Simulation summary

r2SCAN gives the (001) surface plane of titania (TiO2) in No. 136 (rutile-type structure, 17.7 Å slab, with a stepped cut in a cell of 4.60 × 9.19 Å, for the Ti atom 0.31 Å below the outermost atom) (remark: may depend on the slab's thickness) a q_Bader of 2.21 e and a nearest Ti–O separation of 1.777 Å. r2SCAN gives the (100) surface plane of titanium monosilicide (TiSi) in No. 62 (FeB-type structure, axes b < c < a, 19.5 Å slab, with a stepped cut in a cell of 4.99 × 7.26 Å, on one of the slab's two faces, for the outermost Si atom) (remark: r2SCAN probably overstates the clean faces' magnetism) a q_Bader of -1.34 e, a nearest Si–Ti separation of 2.491 Å and an atomic magnetic moment of 0.04 μB.